First-principles data

formula; space group; method; formation energy from the elements [eV/atom]
V₂Au₃; I4/mmm, #139; PET-MAD-S 1.6 (machine-learned potential); 0.00
Zr₂Ta₂Se₇Te; Pm, #6; rev-vdW-DF2; -0.98